Calculations on InHfTaO6 (P42nm) (temperature: 300) with r²SCAN yield a lattice thermal conductivity along c at 300 K by the Boltzmann equation in r2SCAN of 12.79 W/(m K).
With r²SCAN, we obtain for Co₂Al₄O₉ (P-3c1) (temperature: 300) a lattice thermal conductivity along c at 300 K by the Boltzmann equation in r2SCAN of 27.97 W/(m K).
Calculations on CuPN₂ (R-3m) (temperature: 300) with r²SCAN yield a lattice thermal conductivity along c at 300 K by the Boltzmann equation in r2SCAN of 127.06 W/(m K).
With r²SCAN, we obtain for K2B2S5 (Pbcn) (temperature: 300) a lattice thermal conductivity along c at 300 K by the Boltzmann equation in r2SCAN of 0.46 W/(m K).
With r²SCAN, we obtain for KCaVO₄ (P2₁/c) (temperature: 300) a lattice thermal conductivity along c at 300 K by the Boltzmann equation in r2SCAN of 0.94 W/(m K).
Calculations on Zn₃WN₄ (P-43m) (temperature: 300) with r²SCAN yield a lattice thermal conductivity along c at 300 K by the Boltzmann equation in r2SCAN of 41.97 W/(m K).
Calculations on CsRb₅BaSi₈O₂₀ (Pm) (temperature: 300) with r²SCAN yield a lattice thermal conductivity along c at 300 K by the Boltzmann equation in r2SCAN of 0.45 W/(m K).
With r2SCAN+rVV10, we obtain for MgCd2As2 (P42/nmc) (temperature: 300) a lattice thermal conductivity along c at 300 K by the Boltzmann equation in r2SCAN of 1.13 W/(m K).
With r²SCAN, we obtain for Ca₂BeN₂ (I4/mmm) (temperature: 300) a lattice thermal conductivity along c at 300 K by the Boltzmann equation in r2SCAN of 12.33 W/(m K).
Calculations on Mg3N2 (Ia-3) (temperature: 300) with r²SCAN yield a lattice thermal conductivity along c at 300 K by the Boltzmann equation in r2SCAN of 14.47 W/(m K).
With r²SCAN, we obtain for MgTe₂ (Pnnm) (temperature: 300) a lattice thermal conductivity along c at 300 K by the Boltzmann equation in r2SCAN of 5.02 W/(m K).
With r²SCAN, we obtain for PbMo₆O₁₂ (R-3) (temperature: 300) a lattice thermal conductivity along c at 300 K by the Boltzmann equation in r2SCAN of 4.72 W/(m K).